Computed values

InGaZnO$_{4}$ (amorphous, low density, 4.75 g/cm³), Ga atom (neighbours O at 1.82, 1.82, 1.84 and 1.85 Å; nearest metal In at 2.79 Å), quenched, defect-free, sample ID 2
functional: LAK ΔSCF on r²SCAN geometries
remark: not checked against measurements; a learned potential made the glass
gallium 2p core-level binding energy minus its mean value in the film without defects: -0.53 eV

amorphous Ga2O3, Ga atom (neighbours O at 1.92, 1.97, 1.97, 1.99 and 2.05 Å; H at 1.72 Å; nearest metal Ga at 2.69 Å; 1.72 Å from the defect) at interstitial H (charge -1; as H on metal; nearest metals Ga at 1.7 Å, Ga at 1.8 Å, Ga at 2.6 Å, Ga at 3.2 Å and Ga at 3.4 Å)
functional: LAK ΔSCF on r²SCAN geometries
remark: not checked against measurements; a learned potential made the glass; usually not the lowest form at this charge; without the cell's charged background, about 0.2 eV higher per unit of positive charge
gallium 2p core-level binding energy minus its mean value in the film without defects: -0.86 eV